DFT results

SiW2 (P-3m1), on the lattice of W2Al / HISS+SOC / D(E) averaged from about 0.2 eV below to about 0.2 eV above EF 0.516 states/eV per atom / mean Fermi speed 6.852 10⁵ m/s
β-cristobalite SiO2 (I-42d), +1.5% biaxial strain in the (110) plane / HSE06 / lowest optical phonon frequency at Γ (imaginary shown as negative) 110.3 1/cm
Ca4HIN2 (R-3m) / PET-MAD-S 1.6+D3(BJ) (machine-learned potential) (remark: without LO-TO splitting) / highest Γ-point phonon frequency 814 1/cm
Ag4CaLa (Imm2) / r2SCAN / computed band gap Eg 0.00 eV